Simulation summary

According to r2SCAN meta-GGA, monoclinic Sr₂AlGaSi₂H₂ in Pm has a mixing energy relative to SrAlSiH and SrGaSiH in the P3m1 structure of 2.024 meV/atom.